Crystal & Space group & Case & Functional & Remark & Result \\
\hline
substitutional Cl on a Ti site at the C54 TiSi2(001)/N-terminated TiN(111) coincidence interface & - & replacing Ti at a distance of 1.7 Å from the interface plane, one solute per 1.38 nm², 7:19 surface-cell ratio, relative rotation 4.2°, TiN under -3.1% and -3.6% strain, lattice constants a < b < c & r2SCAN meta-GGA & not checked against measurements; an idealized interface, with no sites tried inside the TiN; the solute relaxes over 1 Å off that site & ΔE_seg from a substitutional site in bulk TiSi2 (negative = attractive) -2.66 eV \\
free-standing (011) slab of polar orthorhombic (Pca21) ZrO2 with 8 cation layers & - & c as the polar axis, unpassivated & one-shot HSE06 on r2SCAN+rVV10 orbitals and geometries & this method missed its lab check; it may have no barrier to the lower form; only metastable; the k-mesh can miss a band edge & bulk-based ionization potential (IP) of the positive polar face 6.09 eV; ionization energy (IE) from the bulk VBM at the face with negative polarization charge 7.79 eV \\
the aqueous equilibrium [Pb(C3H4N2)(H2O)4]²⁺ + C3H4N2 ⇌ [Pb(C3H4N2)2(H2O)4]²⁺ & - & ligand, in any protonation state: pyrazole & LC-ωPBE-D3(BJ)/SMD//B3LYP-D4 with no outer waters & the same calculation in ωB97M-V/SMD missed its lab check; the method's mean absolute error on like measurements is 10.4 log units & log K for binding at 25 °C -0.8 \\
a-SiO2 with 4.1 surface OH sites per nm² & - & band of the symmetric C-H stretch of CH3 bonded to N (2 modes per cell) at the reacting site before the step (O)2Hf(NEtMe)2* + H2O → (O)2Hf(NEtMe)(OH)* + HNEtMe (earlier: Hf(NEtMe)4 binds at O-H and loses NEtMe as HNEtMe, then the grafted group loses NEtMe as HNEtMe to another O-H), simulation cell of 1.5 nm² & r2SCAN+rVV10 & not checked against measurements; one small patch, and a learned potential made the glass & IIR per cell (E ⊥ surface) 130 km/mol \\
protolysis of Ir(acac)(CO)2 by HBr in the gas phase, giving IrBr(CO)2 and Hacac & - & Hacac: acetylacetone (enol), acac: acetylacetonate & transition-state theory with Eckart tunneling on r2SCAN-D4//ωB97X-D3(BJ) & the same calculation in ωB97M-V missed its lab check on rates & base-10 logarithm of the limiting high-pressure rate constant k∞ in cm³ molecule⁻¹ s⁻¹ at 100 °C -21.5; base-10 logarithm of the limiting high-pressure rate constant k∞ in cm³ molecule⁻¹ s⁻¹ at 200 °C -19.8; base-10 logarithm of the limiting high-pressure rate constant k∞ in cm³ molecule⁻¹ s⁻¹ at 300 °C -18.7; base-10 logarithm of the limiting high-pressure rate constant k∞ in cm³ molecule⁻¹ s⁻¹ at 400 °C -17.9 \\
(110)-oriented silicon in which every top surface atom carries one H atom & - & etch step (*Si)SiF3 → *SiF + SiF2(g) (SiF2 leaving; once the site has reacted with 2 HF), in-plane cell area of 1.25 nm² & transition-state theory on HSE06-D3(BJ)//r2SCAN+rVV10 with a CCSD(T) cluster correction & r2SCAN+rVV10 missed its lab check on barriers; a lower path may exist & log₁₀[k(25 °C)/s⁻¹] for the barrier-crossing step -19.3; log₁₀[k(250 °C)/s⁻¹] for the barrier-crossing step -5.2; log₁₀[k(600 °C)/s⁻¹] for the barrier-crossing step 2.4 \\
amorphous In-Ga-Zn-O (In:Ga:Zn = 3:2:1) & - & O atom (bonded to 4 In; 3.33 Å from the defect) at interstitial H (charge +1; as a hydroxyl; nearest metals In at 2.5 Å, In at 2.5 Å, In at 2.6 Å, In at 3.1 Å and Ga at 3.3 Å) & r2SCAN meta-GGA & not checked against measurements; a learned potential made the glass; without the cell's charged background, about 0.2 eV higher per unit of positive charge; with the core hole its sign may differ & O 1s binding energy shift in the initial-state approximation, relative to the O mean in the pristine film 0.07 eV; initial-state O 1s core-level binding energy shift relative to the same atom in the defect-free structure 0.15 eV \\
amorphous In-Ga-Zn-O (In:Ga:Zn = 1:3:6) & - & Ga atom (bonded to 4 O; 3.57 Å from the defect) at an O vacancy holding one H (charge +1; as H on metal; the missing O was bonded to 2 Ga and 1 Zn; nearest metals Ga at 1.8 Å, Ga at 1.8 Å, Zn at 2.6 Å, Zn at 3.2 Å and Ga at 3.4 Å) & LAK on r2SCAN geometries & such values missed their lab check; a learned potential made the glass & nuclear quadrupole coupling constant C_Q of ⁷¹Ga 18.1 MHz \\
AsGa & No. 216 & O on As's site at the perfect screw dislocation, Burgers vector 1/2⟨110⟩, line along ⟨110⟩, core structure: glide set, reconstructed with a double period, one defect per 16.0 Å of line & r2SCAN meta-GGA & this method missed its lab check in Si & Eb to the dislocation (Eb > 0 attractive), EF at midgap, q_core = -1, q_bulk = +1 1.93 eV; dislocation binding energy of the defect with charge +1, positive if attractive 1.47 eV; dislocation binding energy of the defect with charge -1, positive if attractive 2.42 eV \\
monoclinic HfO2 & - & barium–titanium defect pair (Ba_Hf–Ti_Hf), charge -1, spin 1/2, about C1 symmetry, nucleus: Ti with 6 O at 1.85 to 2.18 Å, part of the defect, 2.97 Å from the atom with the most spin & HSE06 hybrid DFT & this charge is never the stable one & Voronoi spin population of the atom -0.006 electrons; s-projected spin magnetization within the atom's PAW sphere -0.001 electrons; local p-channel spin population (PAW-sphere projection) -0.001 electrons; d-orbital spin population in the atom's PAW sphere -0.006 electrons \\
alpha-Al2O3 & No. 167 & yttrium–oxygen defect pair (Y_Al–O_i), charge-state-specific ground-state geometry & DD-r2SCAN & not checked against measurements & (+/0) donor level above the valence band 2.15 eV; rate of change with pressure of ET − EV for the (+1/0) level 7 meV/GPa; d[EC − ε(+1/0)]/dP 44 meV/GPa \\
the gas-phase ligand exchange Ni(tmeda)Cl2 + Al(C2H5)3 → Ni(tmeda)(C2H5)Cl + Al(C2H5)2Cl & - & tmeda: tetramethylethylenediamine & collision-limit rate theory on PBE0-D3(BJ)//ωB97X-D3(BJ) & not checked against measurements; no saddle was found, and the real rate may be far lower; a ground state's spin is unsure & decadic logarithm of an upper limit on the reaction rate constant in cm³ per molecule per second at 100 °C in the high-pressure limit -12.6; decadic logarithm of an upper limit on the reaction rate constant in cm³ per molecule per second at 200 °C in the high-pressure limit -11.8; decadic logarithm of an upper limit on the reaction rate constant in cm³ per molecule per second at 300 °C in the high-pressure limit -11.3; decadic logarithm of an upper limit on the reaction rate constant in cm³ per molecule per second at 400 °C in the high-pressure limit -11.0 \\
gaseous Ni(dmap)2 & - & name: bis(1-dimethylamino-2-propoxo)nickel & binary-encounter-Bethe (BEB) theory on G0W0 levels//ωB97X-D3(BJ) & not checked against measurements & total EI cross section (50 eV) 39.3 Å²; total EI cross section (70 eV) 42.3 Å²; total EI cross section (100 eV) 42.0 Å²; total EI cross section (200 eV) 34.7 Å²; total EI cross section (500 eV) 21.2 Å²; total EI cross section (1000 eV) 13.1 Å² \\
CaF2 & No. 225 & bromine interstitial defect (Br_i), ground-state configuration along the migration path & r2SCAN meta-GGA & not checked against measurements & lowest eigenvalue of the elastic dipole tensor in charge state +1, with the Fermi level at the VBM (positive for lattice expansion) 9.8 eV; intermediate principal double-force moment of the defect (elastic dipole, positive = expansive), charge +1, Fermi level at the top of the valence band 22.2 eV; maximum eigenvalue of the elastic dipole tensor Pij for q = +1 and EF = E_VBM (positive = expansive) 24.5 eV \\
GaN & No. 186 & ordered alloy with Sc on 1 of 6 Ga sites, hexagonal wurtzite, P31m-symmetric Ga5ScN6 cell with no net charge, shear deformation in the (10-10)[-12-10] system, otherwise stress-free & r2SCAN meta-GGA & on a coarse k-mesh that may miss the band edges & band gap at the r2SCAN peak stress (highest occupied to lowest unoccupied level, zero if the solute adds carriers) 1.88 eV \\
gas-phase dissociation RhCp(CO)(NCMe) → RhCp(NCMe) + CO & - & NCMe: acetonitrile & ωB97M-V//ωB97X-D3(BJ) & not checked against measurements & energy required to break the bond at T = 0 K 1.63 eV \\
amorphous Ni72Al18O10 (a-Ni72Al18O10) & - & melt-quenched, collinear ferromagnetic initialisation & DFT (PBEsol) & its elements have begun to separate, so it may depend on the cell's size; a learned potential made the glass & typical distance from each O atom to its closest O neighbor 2.58 angstrom; typical distance from O to its nearest Al neighbor 1.81 angstrom; typical distance from O to its nearest Ni neighbor 2.01 angstrom; typical distance from each Al atom to its closest Al neighbor 2.97 angstrom; typical distance from Al to its nearest Ni neighbor 2.37 angstrom; typical distance from each Ni atom to its closest Ni neighbor 2.33 angstrom \\
a-SiBCN containing 8 at.% H (Si28B24N54C8H10 cell) & - & reaction B-N + CH3OH → B-OCH3 + H-N of one molecule with one B-N bond, one 1.45 Å bond, chosen for its low-lying saddle point, between the attacked B (bonded to 3 N) and the leaving N (bonded to 1 H and 2 B, at 104° and 118° to the bond) & rev-vdW-DF2 on r2SCAN+rVV10 geometries & barely checked against measurements; the glass is a bond-switching model; this glass's gap and easiest reactions may be those of defects; probably about 0.2 eV too low, to judge by coupled cluster on molecules; next to no barrier is left with zero-point energy; the attacked bond doesn't fully break & energy barrier relative to the most stable pre-reaction complex at the bond -0.01 eV \\
three-coordinated Si defect (2 × Si, 1 × O neighbors) near the interface of Si(001) with HfO2 & - & 0.6 Å into the Si from interface 2, the lower (001) face of Si against HfO2, total charge 0, reaction: Si• + H2O → Si-OH + H & r2SCAN meta-GGA & one path at one site in one model; the released atom ends up bonded, not free; more than one step, with one saddle converged; not checked against measurements & transition-state energy relative to the isolated neutral dangling bond and gas-phase H2O 0.41 eV \\
isolated cobalt adatom on the (0001) surface of titanium subjected to 1.5% tensile biaxial strain & - & - & transition-state theory on PBEsol & not checked against measurements; the adatom is metastable, as it's lower once it enters or rearranges the surface; functionals disagree on its spin & site-to-site jump frequency per path along the easiest direction at 25 °C 8.4e+07 s⁻¹; site-to-site jump frequency per path along the easiest direction at 100 °C 7e+08 s⁻¹; site-to-site jump frequency per path along the easiest direction at 250 °C 7.8e+09 s⁻¹; site-to-site jump frequency per path along the easiest direction at 400 °C 3e+10 s⁻¹ \\
an extra H atom in amorphous Ta4N & - & in one cell, at the most stable site, with nearby atoms Ta 1.95, Ta 1.98, Ta 2.06, Ta 2.09 Å away & r2SCAN meta-GGA & a learned potential made the glass & net Bader charge of the hydrogen atom -0.66 e; approx. partial volume V_H 2.3 Å^3; largest shift in a host atom's position (one tantalum atom) 0.11 angstrom \\
IrAl & Pm-3m & Hf on Al's site & RPBE on r2SCAN geometries & not checked against measurements & defect formation energy of dissolved Hf, chemical potentials fixed by bulk Hf and bulk Al 0.59 eV \\
bond scission of adsorbed RhO(CH2CHCH2) that gives Rh(CH2CHCH2)* and O* on rhodium (100) & - & - & r2SCAN+rVV10//rev-vdW-DF2 & this method puts whole depositions too far uphill & energy change of the surface reaction, each species adsorbed on its own 0.00 eV \\
CW2 & No. 162 & cadmium diffusion via vacancies, W-site substitutional–vacancy pair, vacancy also on the W site & optB86b-vdW on r2SCAN geometries & not checked against measurements & impurity–vacancy binding energy (positive if attractive) 0.51 eV \\